We ran WC on a (110) slab of chalcopyrite CdSiSb2 (t_film = 9.0 Å) and found that its IP is 4.6 eV.